r²SCAN+rVV10 with HSE06 band edges run on cubic ZrOS(100) on cubic YN(100) finished: valence band offset (ZrOS relative to YN) = -0.261 eV, conduction band offset (ZrOS relative to YN) = 2.16 eV
r²SCAN+rVV10 with HSE06 band edges run on Cmc21 ZrGeTe4(010) on C2/m As2Te3(001) finished: valence band offset (ZrGeTe4 relative to As2Te3) = -0.0116 eV, conduction band offset (ZrGeTe4 relative to As2Te3) = -0.0386 eV
r²SCAN+rVV10 with HSE06 band edges run on orthorhombic PtGeSe(010) on spinel ZnCr2O4(100) finished: valence band offset (PtGeSe relative to ZnCr2O4) = 2.02 eV, conduction band offset (PtGeSe relative to ZnCr2O4) = -1.33 eV
r²SCAN+rVV10 with HSE06 band edges run on hexagonal Si3N4(0001) on rhombohedral YOF(0001) finished: valence band offset (Si3N4 relative to YOF) = 2.64 eV, conduction band offset (Si3N4 relative to YOF) = 1.78 eV
r²SCAN+rVV10 with HSE06 band edges run on ε-GaSe(0001) on anti-Ruddlesden-Popper Na4OI2(001) finished: valence band offset (GaSe relative to Na4OI2) = -0.0352 eV, conduction band offset (GaSe relative to Na4OI2) = -1.98 eV
r²SCAN+rVV10 with HSE06 band edges run on P-3m1 MgI2(0001) on C2/c BiVO4(010) finished: valence band offset (MgI2 relative to BiVO4) = 0.914 eV, conduction band offset (MgI2 relative to BiVO4) = 1.91 eV
r²SCAN+rVV10 with HSE06 band edges run on tetragonal Zr3GeO8(001) on cubic BaSe(100), lattice match 2 finished: valence band offset (Zr3GeO8 relative to BaSe) = -2.98 eV, conduction band offset (Zr3GeO8 relative to BaSe) = 0.0682 eV
r²SCAN+rVV10 with HSE06 band edges run on rhombohedral InF3(10-14) on cubic ZnTe(110) finished: valence band offset (InF3 relative to ZnTe) = -5.37 eV, conduction band offset (InF3 relative to ZnTe) = -0.968 eV
r²SCAN+rVV10 with HSE06 band edges run on cubic Ge(110) on orthorhombic CaTiO3(001) finished: valence band offset (Ge relative to CaTiO3) = 3.91 eV, conduction band offset (Ge relative to CaTiO3) = 0.650 eV
r²SCAN+rVV10 with HSE06 band edges run on cubic Ge(110) on orthorhombic SnS(100), lattice match 2 finished: valence band offset (Ge relative to SnS) = 0.505 eV, conduction band offset (Ge relative to SnS) = -0.0525 eV
r²SCAN+rVV10 with HSE06 band edges run on monoclinic AlGa3N4(010) [wurtzite (11-20)] on kesterite-type Cu2ZnSnS4(100) finished: valence band offset (AlGa3N4 relative to Cu2ZnSnS4) = -1.74 eV, conduction band offset (AlGa3N4 relative to Cu2ZnSnS4) = 0.666 eV
r²SCAN+rVV10 with HSE06 band edges run on cubic ScNiSb(100) on cubic InP(100), lattice match 2 finished: valence band offset (ScNiSb relative to InP) = 1.09 eV, conduction band offset (ScNiSb relative to InP) = 0.0711 eV
r²SCAN+rVV10 with HSE06 band edges run on rhombohedral ZnPtF6(01-12) on cubic Si(110) finished: valence band offset (ZnPtF6 relative to Si) = -2.79 eV, conduction band offset (ZnPtF6 relative to Si) = 0.359 eV
r²SCAN+rVV10 with HSE06 band edges run on tetragonal LiOH(001) on tetragonal WO3(001) finished: valence band offset (LiOH relative to WO3) = 0.932 eV, conduction band offset (LiOH relative to WO3) = 5.45 eV
r²SCAN+rVV10 with HSE06 band edges run on tetragonal MgF2(100) on tetragonal SrO2(001) finished: valence band offset (MgF2 relative to SrO2) = -5.40 eV, conduction band offset (MgF2 relative to SrO2) = -0.478 eV
r²SCAN+rVV10 with HSE06 band edges run on Fd-3m Si(100) on I4/mmm SrO2(001) finished: valence band offset (Si relative to SrO2) = 0.490 eV, conduction band offset (Si relative to SrO2) = -3.10 eV